Simulation summary

AM05 predicts that Sc8Te7Se5 (space group Pm) (remark: doubtful: the gap is so narrow that the bands may be crossed or inverted) has a computed E$_{gap}$ of 0.06 eV.